DFT results

Ra3BiMn3N3 [#69] by r²SCAN → net magnetic moment μ 0.0 μB per atom
GaSeBr [#14] by r²SCAN+rVV10 → net magnetic moment μ 0.0 μB per atom
β-tin Si [I41/amd] by PBE → net magnetic moment μ 0.0 μB per atom
Rb3FeCl5 [Cmcm] by r²SCAN+U+rVV10 → net magnetic moment μ 0.0 μB per atom
K3Cu3AuF12 [#15] by r²SCAN → net magnetic moment μ 0.0 μB per atom
CsNiCrF6 [Imma] by r²SCAN+U (remark: the magnetic order is undecided) → net magnetic moment μ 0.0 μB per atom
Lu2ReC2 [#62] by r²SCAN → net magnetic moment μ 0.0 μB per atom
RbSiF5 [#155] by r²SCAN → net magnetic moment μ 0.0 μB per atom
Cu2Hg(CN)4 [#6] by r²SCAN+rVV10 → net magnetic moment μ 0.0 μB per atom
Cu2MoO4 [#141] by r²SCAN → net magnetic moment μ 0.0 μB per atom
YbBeSi [#194] by r²SCAN → net magnetic moment μ 0.0 μB per atom
FeAl2Cl8 [C2/m] by r²SCAN+rVV10 → net magnetic moment μ 0.0 μB per atom
KCo4InAs4 [#123] by r²SCAN → net magnetic moment μ 0.0 μB per atom
PbZnB2O5 [#5] by r²SCAN → net magnetic moment μ 0.0 μB per atom
Ba3Mn9Sb2As6 [#107] by r²SCAN+rVV10 → net magnetic moment μ 0.3 μB per atom
MnGeTe3 [#162] by r²SCAN → net magnetic moment μ 0.8 μB per atom
CsNiZnP4 [I-4m2] by r²SCAN → net magnetic moment μ 0.0 μB per atom
Na3MnThCl9 [#148] by r²SCAN+U+rVV10 (remark: the magnetic order is undecided) → net magnetic moment μ 0.4 μB per atom
Ba3Ni2O4(PO4)2 [#164] by r²SCAN+U (remark: the magnetic order is undecided) → net magnetic moment μ 0.0 μB per atom
Mg2VO3 [C2/m] by r²SCAN → net magnetic moment μ 0.0 μB per atom
TiPtPb [#216] by r²SCAN → net magnetic moment μ 0.0 μB per atom
RbLiBeF4 [#33] by r²SCAN → net magnetic moment μ 0.0 μB per atom
RbAgNi2F6 [#155] by r²SCAN+U → net magnetic moment μ 0.0 μB per atom
TaMnSb [#216] by r²SCAN → net magnetic moment μ 0.3 μB per atom